First-principles data

cubic yttrium sesquioxide in Ia-3, Ge_Y-O_i associate, charge +2, spin 1/2, on the Y site with 6 O at a mean 2.28 Å, about C1 symmetry, nucleus: Y with 6 O at 2.20 to 2.46 Å, 2.35 Å from the atom with the most spin
functional: HSE06
remark: the isotropic part lacks core polarization
⁸⁹Y Fermi contact coupling a_iso: 4.99 MHz
anisotropic ⁸⁹Y hyperfine parameter b (A∥ = a + 2b): 0.20 MHz